DFT results

crystal  system  method  remark  result
otherwise H-saturated Ge(001)-2×1 with in-plane strain ε∥ = −1.5%  reaction Cl* + H* → HCl(g) (recombinative desorption) with one atom from each of two neighbouring top atoms that aren't dimerised (GeH-Cl and GeH-H), 2.48 nm² cell  HSE06-D3(BJ)//r2SCAN+rVV10  r2SCAN+rVV10 missed its lab check on barriers; a lower path may exist  activation energy 2.00 eV; ΔE‡_rev (adsorbed products) 1.63 eV
bare Cu(111)  etch step SF6(g) → F (on 2 Cu) + F (on 3 Cu) + SF4 (on 1 Cu), where the SF4 is held only through its F, with no bond from its S to the surface (SF6 breaking its S-F bond), 0.88 nm² cell  RPBE//r2SCAN+rVV10  not checked against measurements; a structure isn't fully relaxed  barrier height measured from the adsorbed state 0.57 eV; apparent activation barrier relative to the separated reactants 0.74 eV; reverse barrier 1.81 eV; maximum energy climb along the reaction path, from any state to a later one 0.74 eV
Si(001)-(2×1) with all other surface sites capped by Cl  reaction SiH2Cl2(g) → SiH2Cl* + Cl* (dissociative adsorption) at the two atoms of one dimer (bare Si and bare Si), 2.36 nm² cell  RPBE//r2SCAN+rVV10  r2SCAN+rVV10 missed its lab check on barriers  ΔE‡ (from the adsorbed state) 0.17 eV; relative energy of the transition state (zero = separated reactants) 0.23 eV; reverse barrier 1.49 eV; overall barrier height, largest energy difference between any state and a later, higher one 0.23 eV
Si0.5Ge0.5(100)-(2×1), with one F on each dimer atom  etch step F2(g) → F (on a further Ge) + F (on a further Si), with the surface's Si-Ge and Ge-F parted (the first reaction of F2 near the Si-Si back bond of (*Si)SiF3; once the site has reacted with 2 F2), at a site where one Si atom starts bonded to Si at 2.34, Si at 2.36, Si at 2.38, Ge at 2.40 Å, 1.22 nm² cell  r2SCAN+rVV10  this method missed its lab check on barriers; another bond may react more easily; one random arrangement of the alloy; the saddle may be that of another motion  barrier height measured from the adsorbed state 0.05 eV; apparent activation barrier relative to the separated reactants -0.18 eV; reverse barrier 5.93 eV; maximum energy climb along the reaction path, from any state to a later one 0.05 eV
a-SrTiO3  reaction Ti-O + H2O → Ti-OH + H-O of one molecule with one Ti-O bond, at the bond with the lowest transition state found  PBE0-D3(BJ) on r2SCAN+rVV10 geometries  barely checked against measurements; a learned potential made the glass; probably about 0.2 eV too low, to judge by coupled cluster on molecules; the search is unsure in glasses with a metal; the molecule may have easier ways to react; the attacked bond doesn't fully break; a higher saddle may lie on the way; includes the molecule's move from another atom, where it may react more easily  E_act with respect to the molecule's most favorable state next to the bond 0.27 eV
amorphous SiO2 with 4.1 OH per nm²  reaction Al(iBu)3 → AlC8H18* + C4H9* (Al(iBu)3 = triisobutylaluminium), 1.45 nm² cell  ωB97M-V//r2SCAN+rVV10  r2SCAN+rVV10 missed its lab check on barriers; one patch of a glass that a learned potential made; the slab has a lower form  barrier height measured from the adsorbed state 1.26 eV; ΔE_TS (vs. separated reactants) -0.25 eV
otherwise H-covered Si(001)-2×1  reaction Si2H6(g) → SiH3* + SiH3* (dissociative adsorption; SiH3 goes to the As atom and SiH3 to the Si atom) at the two atoms of one dimer (bare Si and bare As), 2.36 nm² cell  HSE06-D3(BJ)//r2SCAN+rVV10 with a ωB97M-V cluster correction  r2SCAN+rVV10 missed its lab check on barriers  ΔE‡ (from the adsorbed state) 0.60 eV; relative energy of the transition state (zero = separated reactants) 0.14 eV; overall barrier height, largest energy difference between any state and a later, higher one 0.60 eV
(100) surface of HfF4  ligand transfer F* + AlCl(CH3)2 → CH3* + AlFCl(CH3), which hands CH3 to a top Hf atom (originally bonded to 6 F), 1.52 nm² cell  r2SCAN+rVV10  this method missed its lab check on barriers; a higher saddle may lie on the way; a lower path may exist; the barrier may be largely the molecule's release from another site  barrier height measured from the adsorbed state 1.25 eV; apparent activation barrier relative to the separated reactants -0.61 eV; barrier for the reverse step, starting from the adsorbed products 0.97 eV; overall activation energy with desorption included, taken as the largest climb from any state to a later one 2.19 eV
otherwise clean Si(001) 2×1 surface with one P atom in the nearest equivalent outermost-layer site not bonded to the site  reaction Cl* + H* → HCl(g) (recombinative desorption) at the two atoms of one dimer (Si-Cl and Si-H), 2.36 nm² cell  RPBE//r2SCAN+rVV10  r2SCAN+rVV10 missed its lab check on barriers; no saddle was found  activation energy 2.38 eV
β-Si3N4(0001) with 6.0 × 10¹⁴ Cl/cm² and 6.0 × 10¹⁴ NH/cm²  etch step (*N)2(*NH)SiCl + HF(g) + HF(g) → (*N)2(*NH)SiF + HCl(g) + HF(g) (HF replacing Cl, with a second HF as the proton's relay), 1.50 nm² cell  HSE06-D3(BJ)//r2SCAN+rVV10  r2SCAN+rVV10 missed its lab check on barriers  barrier height ΔE‡ above the adsorbed pre-reaction complex 1.78 eV; transition state energy E_TS referenced to the free reactants 1.26 eV; ΔE‡_rev (adsorbed products → TS) 2.19 eV
Ru(0001) (clean surface)  reaction CH3S* → CH3* + S* at a full inhibitor layer of methanethiol (bound by MeSH → CH3S* + ½ H2; 6.3 per nm²), 1.57 nm² cell  optB88-vdW//r2SCAN+rVV10  r2SCAN+rVV10 missed its lab check on layers' densities and losses  activation barrier 0.73 eV
amorphous Ta2O5 with 4.7 OH per nm²  reaction Ru(EtCp)(dmpd) → Ru(EtCp)* + dmpd* (Ru(EtCp)(dmpd) = (2,4-dimethylpentadienyl)(ethylcyclopentadienyl)ruthenium), 1.27 nm² cell  HSE06-D3(BJ)//r2SCAN+rVV10  r2SCAN+rVV10 missed its lab check on barriers; a lower path may exist; one patch of a glass that a learned potential made; the slab has a lower form  barrier height measured from the adsorbed state 2.93 eV; ΔE_TS (vs. separated reactants) 1.25 eV
hydroxylated β-Ga2O3(010) surface (5.8 terminal OH nm⁻², 5.8 bridging OH nm⁻²)  reaction O-H* + ZnMe2 → O-ZnMe* + CH4 (first ligand exchange), 1.37 nm² cell  ωB97M-V//r2SCAN+rVV10  r2SCAN+rVV10 missed its lab check on barriers  ΔE‡ (from the adsorbed state) 0.45 eV; relative energy of the transition state (zero = separated reactants) -0.30 eV; ΔE‡_rev (adsorbed products) 1.83 eV; overall reaction barrier, maximum energy rise from any state to a subsequent state, including product desorption 0.45 eV
TiN(100) (clean surface)  reaction MoCl5 → MoCl4* + Cl* at a full inhibitor layer of hexafluoroacetylacetone (enol) (bound by Hhfac → C5HO2F6* + ½ H2; 2.8 per nm²), 1.78 nm² cell  rev-vdW-DF2//r2SCAN+rVV10  not checked against measurements; an unconfirmed saddle; the adsorbed precursor is ionized, so this holds only at about one per cell  barrier height measured from the adsorbed state 1.41 eV
AlN(0001) with H background coverage around the reaction site  reaction Ga(CH3)3(g) + NH2* → NH(Ga(CH3)2)* + CH4(g) (exchange with a surface group; the two bonds swap partners) at a surface Al atom, H on three top atoms in four, a neighbouring Al bears H, 1.00 nm² cell  rev-vdW-DF2//r2SCAN+rVV10  not checked against measurements; a lower path may exist; the surface rearranged as it relaxed  ΔE‡ (from the adsorbed state) 1.36 eV; relative energy of the transition state (zero = separated reactants) 0.90 eV; ΔE‡_rev (adsorbed products) 2.54 eV; overall reaction barrier, maximum energy rise from any state to a subsequent state, including product desorption 1.36 eV
a-Al2O3  reaction Al-O + NH3 → Al-NH2 + H-O of one molecule with one Al-O bond, at one 1.82 Å bond picked as typical, with the attacked Al bonded to 5 O, and the leaving O to 3 Al at angles of 118° and 132° to the bond  PBE0-D3(BJ) on r2SCAN+rVV10 geometries  barely checked against measurements; a learned potential made the glass; other bonds change too; probably about 0.2 eV too low, to judge by coupled cluster on molecules; the search is unsure in glasses with a metal; includes the molecule's move from another atom, where it may react more easily; the attacked bond doesn't fully break  E_act with respect to the molecule's most favorable state next to the bond 0.78 eV
clean amorphous InGaZnO4 surface  etch step *ZnBr + HBr(g) → *ZnBr-Br + H (on 1 O) (HBr splitting its H-Br bond; once the site has reacted with 1 HBr), at a site with one Zn that starts bonded to O at 1.95, O at 2.03, O at 2.04 and Br at 2.41 Å, 1.16 nm² cell  HSE06-D3(BJ)//r2SCAN+rVV10  not checked against measurements; a barrierless path may exist; one patch of a glass that a learned potential made  barrier height ΔE‡ above the adsorbed pre-reaction complex 0.06 eV; transition state energy E_TS referenced to the free reactants -0.28 eV; reverse barrier 0.69 eV; ΔE‡_overall (maximum of E_j − E_i with state j after state i) 0.06 eV
bare amorphous HfO2  reaction aniline → NHPh* + H* (by N-H scission), 1.19 nm² cell  r2SCAN+rVV10  this method missed its lab check on barriers; one patch of a glass that a learned potential made  barrier height measured from the adsorbed state 0.57 eV; ΔE_TS (vs. separated reactants) -1.57 eV
InN(11-20) clean surface  reaction Mg (adatom) + In (top layer) → Mg (top layer) + In (adatom) (an adatom's exchange into the top layer), 1.40 nm² cell  RPBE//r2SCAN+rVV10  not checked against measurements  activation energy 0.38 eV; reverse barrier 1.67 eV
amorphous SiOCN with 11 at.% H (Si40O40N18C10H14 model)  reaction Si-N + NH3 → Si-NH2 + H-N of one molecule with one Si-N bond, at the bond with the lowest transition state found  rev-vdW-DF2 on r2SCAN+rVV10 geometries  barely checked against measurements; the glass is a bond-switching model; probably about 0.2 eV too low, to judge by coupled cluster on molecules; includes the molecule's move from another atom, where it may react more easily  E_act with respect to the molecule's most favorable state next to the bond 0.76 eV
W(110) (clean surface)  reaction Mo(NMe2)4 → C8H23MoN4* + H* (by C-H scission; Mo(NMe2)4 = tetrakis(dimethylamido)molybdenum), 1.13 nm² cell  optB88-vdW//r2SCAN+rVV10  r2SCAN+rVV10 missed its lab check on barriers; a lower, reacted state exists; other bonds change too; the adsorbed molecule has a nearly broken bond  barrier height measured from the adsorbed state 0.56 eV